Simulation summary

La2Y2Pt2O [#139] by r²SCAN -> electrical resistivity at 300 K 46 μΩ·cm